Calculated properties

With PBE, we obtain for orthorhombic SrRuO3 (SRO) in Cmcm, no. 63 a N(E) within ~0.4 eV of EF of 0.695 states/eV per atom.

With PBE+D3(BJ), we obtain for a sheet of SnSSe in C2/m (1 layer) (remark: doubtful) an effective mass of electrons of 0.34 m0.

Calculations on the (110) surface of RuNiAl2 in P4/mmm (6.3 Å film) with PBEsol yield a N(E) within ~0.2 eV of EF of 0.502 states/eV per atom.

Calculations on an ultrathin sheet of monoclinic TiSnS4 in P2/m, no. 10 (3 layers thick) with vdW-DF (remark: doubtful) yield a N(E) within ~0.2 eV of EF of 0.152 states/eV per atom.

With PET-OMat-S (machine-learned potential), we obtain for Ag3In4 in Amm2 a formation energy from the elements of -0.01 eV/atom.

Calculations on a (100)-oriented monoclinic NiCu5 surface in C2/m, no. 12 (12.2 Å thick film) with PBEsol yield a N(E) within ~0.2 eV of EF of 0.479 states/eV per atom.

With r²SCAN, we obtain for the Ge_In defect (site 3 of 5) in monoclinic In5AlN2Sb4 in Pm, no. 6 (doped with 20% germanium) a lattice parameter along the a axis of 7.370 Å, a b-axis lattice constant of 4.203 Å, a lattice constant c of 10.04 Å, an average distance from the dopant site to its nearest neighbor of 1.909 Å and a change in average atomic volume of -1.448 %.

Calculations on the Vac_Ni⁰ defect (site 1 of 2) in orthorhombic CoNi3Si8 in Cmmm, no. 65 (24-atom supercell, elemental reference states) with PET-OMat-S (machine-learned potential) yield a formation energy E_f of 2.60 eV.